{"formula": "a regular As-As bond with added H and F near the interface of Al2O3 on As-terminated In0.5Ga0.5As(001)", "case": "1.2 Å into the In0.5Ga0.5As from interface 1, the upper As-terminated (001) face of In0.5Ga0.5As against Al2O3", "xc": "r²SCAN", "remark": "one site in one model; includes a wider rearrangement of the stack; not checked against measurements", "binding energy (positive if bound) relative to free H and F atoms, charge +1 before and after [eV]": 6.58, "binding energy (positive if bound) relative to free H and F atoms, charge 0 before and after [eV]": 7.77, "binding energy (positive if bound) relative to a free H atom and a free F atom (Fermi level at the VBM of In0.5Ga0.5As) [eV]": 7.77, "binding energy (positive if bound) relative to a free H atom and a free F atom (Fermi level at mid-gap of In0.5Ga0.5As) [eV]": 7.77, "binding energy (positive if bound) relative to a free H atom and a free F atom (Fermi level at the CBM of In0.5Ga0.5As) [eV]": 7.77}